{"formula": "MoI adsorbed on Mo(110) with an O precoverage of 8.0 nm⁻²", "case": "lateral cell area: 1.12 nm²", "xc": "optB88-vdW//rev-vdW-DF2", "remark": "the same calculation in rev-vdW-DF2 missed its lab check on clean surfaces; the layer rearranges into a higher form than its reference, and a lower one may exist; an adsorbed state may be short-lived", "ΔΔE_ads vs. clean surface (positive = weaker binding) [eV]": 0.96}
{"formula": "HCO adsorbed on Rh(111) already carrying 4.0 CHC adsorbates per square nanometre", "case": "lateral cell area: 1.01 nm²", "xc": "optB88-vdW//rev-vdW-DF2", "remark": "the same calculation in rev-vdW-DF2 missed its lab check on clean surfaces; the surface itself rearranges; the layer rearranges into a lower form than its reference; an adsorbed state may be short-lived", "ΔΔE_ads vs. clean surface (positive = weaker binding) [eV]": 0.04}
{"formula": "AlH3(N(CH3)3) adsorbed on Al/Ni-terminated NiAl(110) precovered with 1.2 acac per nm²", "case": "1.64 nm² cell, acac: acetylacetonate", "xc": "optB88-vdW//rev-vdW-DF2", "remark": "the same calculation in rev-vdW-DF2 missed its lab check on clean surfaces; the clean surface's cell may differ in width", "ΔΔE_ads vs. clean surface (positive = weaker binding) [eV]": -0.02}
{"formula": "SiHI2 on Si-terminated tetragonal MoSi2(112) with 12.1 preadsorbed O atoms per nm²", "case": "lateral cell area: 1.24 nm²", "xc": "rev-vdW-DF2", "remark": "this method missed its lab check on clean surfaces; the surface itself rearranges; an adsorbed state may be short-lived; the layer has a lower arrangement that the search missed; may include a further rebuilding of the surface", "ΔΔE_ads vs. clean surface (positive = weaker binding) [eV]": 0.57}
{"formula": "Ru(PhEt)(chd) adsorbed on Ru(0001) precovered with 7.5 NH per nm²", "case": "1.59 nm² cell, PhEt: ethylbenzene, chd: 1,3-cyclohexadiene", "xc": "rev-vdW-DF2", "remark": "this method missed its lab check on clean surfaces; it binds differently on the clean surface", "ΔΔE_ads vs. clean surface (positive = weaker binding) [eV]": 0.96}
{"formula": "atomic H adsorbed on Al/Sc-terminated Al3Sc(111) precovered with 6.9 H per nm²", "case": "lateral cell area: 2.03 nm²", "xc": "r2SCAN+rVV10//rev-vdW-DF2", "remark": "the same calculation in rev-vdW-DF2 missed its lab check on clean surfaces; the search may have missed a lower arrangement of the layer; the clean surface's cell may differ in width", "ΔΔE_ads vs. clean surface (positive = weaker binding) [eV]": 0.26}
{"formula": "Al(C2H5)3 adsorbed on Al-terminated θ-CuAl2(001) precovered with 8.2 Cl per nm²", "case": "1.46 nm² cell", "xc": "optB88-vdW//rev-vdW-DF2", "remark": "the same calculation in rev-vdW-DF2 missed its lab check on clean surfaces; the surface itself rearranges; it binds differently on the clean surface", "ΔΔE_ads vs. clean surface (positive = weaker binding) [eV]": 0.44}
{"formula": "Si3H8 on Si-terminated TaSi2(10-12) with 9.2 Cl atoms per nm² preadsorbed", "case": "lateral cell area: 1.53 nm²", "xc": "RPBE//rev-vdW-DF2", "remark": "the same calculation in rev-vdW-DF2 missed its lab check on clean surfaces; the surface itself rearranges; it may split as it lands; an adsorbed state may be short-lived; may include a further rebuilding of the surface; the layer is metastable; it binds differently on the clean surface", "ΔΔE_ads vs. clean surface (positive = weaker binding) [eV]": 0.33}
{"formula": "PF3 adsorbed on Co/Si-terminated CoSi(100) precovered with 15.4 Si per nm²", "case": "1.56 nm² cell", "xc": "r2SCAN+rVV10//rev-vdW-DF2", "remark": "the same calculation in rev-vdW-DF2 missed its lab check on clean surfaces; the layer is metastable; the slab's lower magnetic state isn't used; the clean surface's cell may differ in width; it binds differently on the clean surface", "ΔΔE_ads vs. clean surface (positive = weaker binding) [eV]": 1.90}
{"formula": "Ni(CO)3 adsorbed on the (111) face of NiSi terminated by both nickel and silicon and already bearing 5.2 silicon adatoms per square nanometer", "case": "lateral cell area: 1.16 nm²", "xc": "r2SCAN+rVV10//rev-vdW-DF2", "remark": "the same calculation in rev-vdW-DF2 missed its lab check on clean surfaces; an adsorbed state may be short-lived", "ΔΔE_ads vs. clean surface (positive = weaker binding) [eV]": 0.39}
{"formula": "SiH3SiHSiH3 adsorbed on Ru/Si-terminated CsCl-type RuSi(110) precovered with 1.2 dmbd per nm²", "case": "1.7 nm² cell, dmbd: 2,3-dimethylbutadiene", "xc": "optB88-vdW//rev-vdW-DF2", "remark": "the same calculation in rev-vdW-DF2 missed its lab check on clean surfaces; a bond is so stretched that an adsorbate may be little more than its pieces; an adsorbed state may be short-lived; the clean surface's cell may differ in width", "ΔΔE_ads vs. clean surface (positive = weaker binding) [eV]": 0.47}
{"formula": "RuF3 on Al-terminated RuAl(100) with 11.2 F atoms per nm² preadsorbed", "case": "lateral cell area: 1.07 nm²", "xc": "optB88-vdW//rev-vdW-DF2", "remark": "the same calculation in rev-vdW-DF2 missed its lab check on clean surfaces; the surface itself rearranges; the layer rearranges into a higher form than its reference, and a lower one may exist; an adsorbed state may be short-lived", "ΔΔE_ads vs. clean surface (positive = weaker binding) [eV]": 2.75}